Crystal  Space group  Functional  Remark  Lowest optical phonon at the zone centre (negative if imaginary) [cm⁻¹]
La₂YCu₃O₆  C2/m, no. 12  DFT-PBEsol  -  61.64
LaPtInGa₂  P4/nmm, no. 129  DFT-PBEsol  -  47.33
Mg5Rh6Sn  Cmmm  MACE-MPA-0 (machine-learned potential)  -  84.04
TiVZn₄  P4/mmm, no. 123  DFT-PBEsol  -  100.2
TiPtAuCu  I-4m2  PET-MAD-S 1.6 (machine-learned potential)  -  91.38
Ba₂HgSb₂  Cmc2₁, no. 36  DFT-PBEsol  -  35.03
Sr₂PtI  P2₁/m, no. 11  MACE-MPA-0 (machine-learned potential)  -  35.90
PbSn₂Se₂Te  P3m1, no. 156  PET-OMat-S (machine-learned potential)  -  21.81
Sc₃CoAg₂  Cmmm, no. 65  SevenNet-l3i5 (machine-learned potential)  -  -28.19
SrZnGa  P63/mmc  DFT-PBEsol  doubtful: it relaxed to a cell whose proportions differ from the given one's by over 8%  62.93
FeCo₂Ni₂  I4mm, no. 107  DFT-PBEsol  -  128.7
Y₂PdGa  Fm3̄m, no. 225  MACE-MPA-0 (machine-learned potential)  -  34.72
ZrCuGe  P4/nmm, no. 129  PET-OMat-S (machine-learned potential)  -  103.4
LaPtBi  P6₃mc, no. 186  DFT-PBEsol  -  44.53
BaIrIn₂  R3m, no. 160  DFT-PBEsol  -  70.18
TaVN  P3m1, no. 156  DFT-PBEsol  -  172.1
BaAgSi  Immm  PET-OMat-S (machine-learned potential)  -  53.92
Ba₃Pd₇In₂  C2/m, no. 12  DFT-PBEsol  doubtful: it relaxed to a cell whose proportions differ from the given one's by over 8%  36.63
TaVCrC₂  R3m, no. 160  PET-OMat-S (machine-learned potential)  -  107.4
Ag3Cu2Al3  P3m1  DFT-PBEsol  -  37.78
Ta₅Cu₄Ge₄  I4/m, no. 87  DFT-PBEsol  -  79.59
ScTiNi₂  P4/mmm, no. 123  MACE-MPA-0 (machine-learned potential)  -  117.5
W₂MoGe₃Si₃  I4mm, no. 107  PET-OMAD-S (machine-learned potential)  -  94.71
LaCu₂GaSn  P4/nmm, no. 129  SevenNet-0 (machine-learned potential)  -  -35.40
BaMg₂AgZn  I4mm, no. 107  DFT-PBEsol  -  84.37
Ni₂B  Pnma, no. 62  PET-OMat-S (machine-learned potential)  -  82.50
TaW6  R-3  EAM (force field)  -  100.1
Zr3Ti2Ag  P4/mmm  EAM (force field)  -  72.37
Pd₄Au  Immm, no. 71  EAM (force field)  -  59.19
AgGaP₂S₆  C2, no. 5  PET-OMat-S+D3(BJ) (machine-learned potential)  -  26.70
CaCu2In  Pmma  PET-OMat-S (machine-learned potential)  -  66.92
Sc₄Pd₂CuIn  R3̄m, no. 166  DFT-PBEsol  -  30.12